Formula  Case  Functional  Remark  Result
amorphous SiO2 with 4.1 OH per nm²  reaction O-H* + SiCl4 → O-SiCl3* + HCl, 1.45 nm² cell, gas at 10 Pa  transition-state theory on optB88-vdW//r²SCAN+rVV10  r2SCAN+rVV10 missed its lab check on sticking probabilities; one patch of a glass that a learned potential made; the adsorbed and transition states count from slightly different forms of the surface; the slab has a lower form  lg(r$_{net}$ / s⁻¹) per site, competing pathways excluded, T = 150 °C -6.6; lg(r$_{net}$ / s⁻¹) per site, competing pathways excluded, T = 250 °C -5.5; lg(r$_{net}$ / s⁻¹) per site, competing pathways excluded, T = 350 °C -4.6; lg(r$_{net}$ / s⁻¹) per site, competing pathways excluded, T = 450 °C -4.0
amorphous TiO$_{2}$ surface bearing 4.1 OH groups per nm²  reaction MoCl5 → MoCl4* + Cl* at a full inhibitor layer of (dimethylamino)trimethylsilane (bound by SiMe3(NMe2) + H* → SiC3H9* + C2H7N; 3.4 per nm²), less one molecule per cell,, 1.46 nm² periodic slab, gas held at 10 Pa  transition-state theory on r²SCAN+rVV10  not checked against measurements; a product has no bond to the surface, and might desorb; from a constrained structure, not a true saddle; one patch of a glass that a learned potential made; the product can fall back, so it assumes a further step that takes 1 s; with estimated vibrations  lg(r$_{net}$ / s⁻¹) per site, competing pathways excluded, T = 250 °C -3.0; lg(r$_{net}$ / s⁻¹) per site, competing pathways excluded, T = 400 °C -5.5; lg(r$_{net}$ / s⁻¹) per site, competing pathways excluded, T = 550 °C -7.1
clean Mo(110)  reaction [C5H4N]* + Hf(NMe2)4 → NMe2* + [C5H4N]Hf(NMe2)3* (Hf(NMe2)4 = tetrakis(dimethylamido)hafnium) at a full inhibitor layer of pyridine (bound by pyridine → C5H4N* + ½ H2; 4.6 per nm²), 1.54 nm² periodic slab, gas held at 10 Pa  transition-state theory on rev-vdW-DF2//r²SCAN+rVV10  not checked against measurements; a structure isn't fully relaxed; from a constrained structure, not a true saddle; the final products' energy is unknown; with estimated vibrations  lg(r$_{net}$ / s⁻¹) per site, competing pathways excluded, T = 150 °C -43.1; lg(r$_{net}$ / s⁻¹) per site, competing pathways excluded, T = 250 °C -36.1; lg(r$_{net}$ / s⁻¹) per site, competing pathways excluded, T = 350 °C -31.3
amorphous HfO$_{2}$ surface bearing 6.7 OH groups per nm²  reaction [C4H10N]* + HfCl4 → Cl* + [C4H10N]HfCl3 at a full inhibitor layer of butylamine (bound by BuNH2 + OH* → C4H10N* + H2O; 4.2 per nm²), less one molecule per cell,, 1.19 nm² periodic slab, gas held at 10 Pa  transition-state theory on HSE06-D3(BJ)//r²SCAN+rVV10  not checked against measurements; from a constrained structure, not a true saddle; in the adsorbed product the ligand only bridges to the surface; one patch of a glass that a learned potential made; the constraint may raise the top; the products lie above the transition state; with estimated vibrations  lg(r$_{net}$ / s⁻¹) per site, competing pathways excluded, T = 150 °C -3.5; lg(r$_{net}$ / s⁻¹) per site, competing pathways excluded, T = 250 °C 0.7; lg(r$_{net}$ / s⁻¹) per site, competing pathways excluded, T = 350 °C 3.1
clean W(110)  reaction MoCl5 → MoCl4* + Cl* at a full inhibitor layer of 1,3-dimethylimidazol-2-ylidene (bound by IMe → C5H7N2* + ½ H2; 3.4 per nm²), 1.48 nm² periodic slab, gas held at 10 Pa  transition-state theory on rev-vdW-DF2//r²SCAN+rVV10  not checked against measurements; an unconfirmed saddle; the inhibitors move aside, over an unknown barrier; the product can fall back, so it assumes a further step that takes 1 s; with estimated vibrations  lg(r$_{net}$ / s⁻¹) per site, competing pathways excluded, T = 250 °C 4.1; lg(r$_{net}$ / s⁻¹) per site, competing pathways excluded, T = 400 °C 4.0; lg(r$_{net}$ / s⁻¹) per site, competing pathways excluded, T = 550 °C 3.6
amorphous Si3N4 with 4.3 NH2 and 4.3 NH per nm²  reaction [C5HF6O2]* + HfCl4 → Cl* + [C5HF6O2]HfCl3 at a full inhibitor layer of hexafluoroacetylacetone (enol) (bound by Hhfac + NH2* → C5HO2F6* + NH3; 1.7 per nm²), less one molecule per cell,, 1.16 nm² cell, gas at 10 Pa  transition-state theory on optB88-vdW//r²SCAN+rVV10  not checked against measurements; from a constrained structure, not a true saddle; its edge-sharing tetrahedra may be unusually reactive; one patch of a glass that a learned potential made; other bonds change too; the slab has a lower form; with estimated vibrations  lg(r$_{net}$ / s⁻¹) per site, competing pathways excluded, T = 150 °C -12.7; lg(r$_{net}$ / s⁻¹) per site, competing pathways excluded, T = 250 °C -7.7; lg(r$_{net}$ / s⁻¹) per site, competing pathways excluded, T = 350 °C -4.4
amorphous Al$_{2}$O$_{3}$ surface bearing 7.2 OH groups per nm²  reaction C4H7O2* + H* → C3H8 + CO2* at a full inhibitor layer of butanoic acid (bound by nPrCOOH + OH* → C4H7O2* + H2O; 4.5 per nm²), slab cell with a surface area of 1.11 nm²  transition-state theory on rev-vdW-DF2//r²SCAN+rVV10  r2SCAN+rVV10 missed its lab check on layers' densities and losses; a product that is written as adsorbed lies loose; one patch of a glass that a learned potential made; other bonds change too; the loss may only thin the layer; the slab has a lower form; with estimated vibrations  lg(r$_{net}$ / s⁻¹) per site, competing pathways excluded, T = 150 °C -14.8; lg(r$_{net}$ / s⁻¹) per site, competing pathways excluded, T = 250 °C -9.5; lg(r$_{net}$ / s⁻¹) per site, competing pathways excluded, T = 350 °C -5.8; lg(r$_{net}$ / s⁻¹) per site, competing pathways excluded, T = 450 °C -3.2
bare Ru(0001)  reaction [CHO2]* + HfCp(NMe2)3 → NMe2* + [CHO2]Hf(C5H5)(NMe2)2* (HfCp(NMe2)3 = (cyclopentadienyl)tris(dimethylamido)hafnium) at a full inhibitor layer of HCOOH (bound by HCOOH → CHO2* + ½ H2; 7.6 per nm²), less one molecule per cell,, 1.57 nm² cell, gas at 10 Pa  transition-state theory on rev-vdW-DF2//r²SCAN+rVV10  not checked against measurements; with estimated vibrations  lg(r$_{net}$ / s⁻¹) per site, competing pathways excluded, T = 150 °C -25.2; lg(r$_{net}$ / s⁻¹) per site, competing pathways excluded, T = 250 °C -21.7; lg(r$_{net}$ / s⁻¹) per site, competing pathways excluded, T = 350 °C -19.3
TiN(111) terminated by a full O overlayer where the next N plane would sit, with one H per three O  reaction O-H* + Ru(EtCp)2 → O-Ru(EtCp)* + EtCpH (Ru(EtCp)2 = bis(ethylcyclopentadienyl)ruthenium) at a full inhibitor layer of trimethoxy(propyl)silane (bound by Si(nPr)(OMe)3 + H* → SiC5H13O2* + CH4O; 1.8 per nm²), 1.62 nm² periodic slab, gas held at 10 Pa  transition-state theory on optB88-vdW//r²SCAN+rVV10  not checked against measurements; an unconfirmed saddle; with estimated vibrations  lg(r$_{net}$ / s⁻¹) per site, competing pathways excluded, T = 150 °C -20.2; lg(r$_{net}$ / s⁻¹) per site, competing pathways excluded, T = 250 °C -16.5; lg(r$_{net}$ / s⁻¹) per site, competing pathways excluded, T = 350 °C -14.0
hydroxylated monoclinic ZrO2(-111), with 4.5 bridging OH per nm²  reaction O-H* + Ru(tmm)(CO)3 → O-Ru(CO)3(tmm·H)* (Ru(tmm)(CO)3 = tricarbonyl(trimethylenemethane)ruthenium) at a full inhibitor layer of acetylacetone (enol) (bound by Hacac + OH* → C5H7O2* + H2O; 3.0 per nm²), less one molecule per cell,, 1.33 nm² cell, gas at 10 Pa  transition-state theory on HSE06-D3(BJ)//r²SCAN+rVV10  not checked against measurements; the product can fall back, so it assumes a further step that takes 1 s; the reference layer relaxed to a lower form; with estimated vibrations  lg(r$_{net}$ / s⁻¹) per site, competing pathways excluded, T = 150 °C -17.0; lg(r$_{net}$ / s⁻¹) per site, competing pathways excluded, T = 250 °C -16.3; lg(r$_{net}$ / s⁻¹) per site, competing pathways excluded, T = 350 °C -15.8
Si(100)-(2×1), with one H on each dimer atom, carrying the product of MoO2Br2 → MoOBr2(H)* + O* (with what it took from the surface in brackets)  reaction MoHOBr2* + H2 → MoH2Br2(OH)*, 1.18 nm² periodic slab, gas held at 10 Pa  transition-state theory on optB88-vdW//r²SCAN+rVV10  not checked against measurements; a higher saddle may lie on the way; the product can fall back, so it assumes a further step that takes 1 s; with estimated vibrations  lg(r$_{net}$ / s⁻¹) per site, competing pathways excluded, T = 150 °C -20.0; lg(r$_{net}$ / s⁻¹) per site, competing pathways excluded, T = 250 °C -18.4; lg(r$_{net}$ / s⁻¹) per site, competing pathways excluded, T = 350 °C -17.3; lg(r$_{net}$ / s⁻¹) per site, competing pathways excluded, T = 450 °C -16.5
native oxide of molybdenum, modeled as amorphous MoO$_{3}$ with 4.1 OH per nm²  reaction SiMe2(NMe2)2 → SiC6H18N2(H)* (in which the surface's O-H bond parts, with what it took from the surface in brackets; SiMe2(NMe2)2 = bis(dimethylamino)dimethylsilane), 1.46 nm² periodic slab, gas held at 10 Pa  transition-state theory on rev-vdW-DF2//r²SCAN+rVV10  this method missed its lab check on sticking probabilities; an electron probably moves on adsorption; no saddle was found; one patch of a glass that a learned potential made; the adsorbed molecule is an ion; the product can fall back, so it assumes a further step that takes 1 s  lg(r$_{net}$ / s⁻¹) per site, competing pathways excluded, T = 150 °C 2.7; lg(r$_{net}$ / s⁻¹) per site, competing pathways excluded, T = 250 °C -0.6; lg(r$_{net}$ / s⁻¹) per site, competing pathways excluded, T = 350 °C -2.9; lg(r$_{net}$ / s⁻¹) per site, competing pathways excluded, T = 450 °C -4.5